Computed values

With DFT-HSE06, we obtain for LiMn(CO3)2 (space group #2) a calculated band gap of 3.0 eV. With DFT-r2SCAN, we obtain for Pr3HoO6 (space group #148) an energy of formation of -3.7 eV/atom. Calculations on TlTeS (space group P1) with derived from a search for surface states (r2SCAN+rVV10) yield a share of the crystal's semilocal gap that the face keeps of 100 %. With DD-RSH-CAM, we obtain for NiSi3P4 (space group I-42m) a calculated excess of the least direct gap over the band gap by DD-RSH-CAM of 0.10 eV. Calculations on In2(CN2)3 (space group #167) with r2SCAN+rVV10 yield a shear modulus of 29 GPa and a Young's modulus of 77 GPa. Calculations on HfTi7N8 (space group #225) with DFT-r2SCAN yield an energy of formation of -1.9 eV/atom. With DFT-r2SCAN, we obtain for Ti5Ga2C3 (space group #166) an energy of formation of -0.9 eV/atom. Calculations on InSiTe3 (space group #162) with rev-vdW-DF2 yield a step in the vacuum level across a free layer of 0.00 eV. With DFT-r2SCAN, we obtain for TiCo4Ga3 (space group #139) a density of 8.53 g/cm³, an energy above competing phases of 5 meV/atom, a cohesive energy of 4.36 eV/atom and a states at Fermi level of 0.28 per eV per atom. Calculations on Ti3Sn7O20 (space group #65) with DFT-r2SCAN yield an energy above competing phases of 22 meV/atom and a cohesive energy of 5.41 eV/atom. With DFT-r2SCAN, we obtain for ScReAl (space group Imma) a surface energy of the lowest termination of the easiest face of 1.25 J/m² and a work function of the lowest termination of the easiest face of 3.78 eV. Calculations on CoGa2Se4 (space group #164) (scheme: MBD-FI, parts: layers) with HSE06+MBD-FI (on r2SCAN+rVV10's structures) yield an exfoliation energy in HSE06+MBD-FI of 13.19 meV/Å². With the study of a defect in HSE06 (with r2SCAN+rVV10's lattice and size correction), we obtain for B on Zn's site in ZnBeTe2 (space group P-4m2) a defect's donor level by HSE06, below the conduction-band bottom of 0.61 eV, a defect's acceptor level by HSE06, above the valence-band top of 1.90 eV and a defect's deepest level by HSE06, from the nearer band edge of 0.61 eV. Calculations on Ca4HfN4 (space group #2) with r2SCAN+rVV10 yield an elongation of the equilibrium shape of 1.045, a flatness of the equilibrium shape of 1.13, a share of the equilibrium shape on its main form of face of 18 %, a mean surface energy of the equilibrium shape of 1.32 J/m², a formation energy of a 5 nm particle of -1.220 eV per atom and a sphericity of the equilibrium shape of 0.91. With DFT-r2SCAN, we obtain for Li3BaMnN3 (space group #148) a volume of 13 Å³/atom. With DFT-r2SCAN, we obtain for Mn2RuGe (space group F-43m) a net moment of 0.0 μB/atom. Calculations on GdRuO4 (space group #15) with r2SCAN+rVV10 yield a net moment of 0.0 μB/atom. Calculations on Ti2Ta2C3 (space group #12) with DFT-r2SCAN yield a bulk modulus of 235 GPa. Calculations on Ni2HfSb (space group #194) with r2SCAN+rVV10 yield an energy of formation of -0.6 eV/atom. With the study of a defect (r2SCAN, against HSE06's band edges), we obtain for hydrogen in an interstitial position (H_i) in SrMg2Bi2 (space group #164) a defect's formation energy in mid-gap, under the growth that favours it of 1.43 eV. With DFT-HSE06, we obtain for Na2PtS2 (space group #36) a calculated least direct gap of 2.78 eV and a calculated band gap with spin-orbit coupling of 2.25 eV. With an optimally tuned hybrid (PBE-based), we obtain for Zn4Se3S (space group #215) a tuned share of exact exchange at short range of 33.5 % and a spread of the Wannier function that it's tuned on of 3.01 Å². With DFT-r2SCAN, we obtain for L12 VPd3 an energy of formation of -0.3 eV/atom. Calculations on Ca2Bi2Te5 (space group #164) with DFT-HSE06 yield a calculated least direct gap of 1.20 eV and a calculated band gap with spin-orbit coupling of 0.00 eV.